Task: estimate the HSE06 result for the (010) surface of Cs₄RuO₄ (C2/m) (film thickness 9.9 Å).
Answer: avg. NN distance rNN 2.290 angstrom, slab thickness between the outermost nuclei 9.074 angstrom and shortest interatomic contact 1.802 angstrom

Q: What does r2SCAN give for the (110) surface of BaIn₃Bi₂ (C2/m) (film thickness 10.6 Å)?
A: The avg. NN distance rNN is 3.087 angstrom, the slab thickness between the outermost nuclei is 9.404 angstrom and the shortest interatomic contact is 2.860 angstrom.

Q: What does PBEsol give for a film with its surfaces parallel to the (100) planes of ordered Ca₃Ga₀.₅Al₀.₅ (~13 Å slab cut parallel to {110} of the tetragonal parent structure, with Zn occupying the outermost Al sites)?
A: The avg. NN distance rNN is 3.257 angstrom, the thickness d from the bottommost to the topmost atom is 10.61 angstrom and the nearest-neighbour separation between a substitutional atom and the host film is 3.028 angstrom.

Task: estimate the r2SCAN result for the (010) surface of YPtAg (Cmcm) (film thickness 14.3 Å).
Answer: avg. NN distance rNN 2.809 angstrom, slab thickness between the outermost nuclei 12.74 angstrom and shortest interatomic contact 2.740 angstrom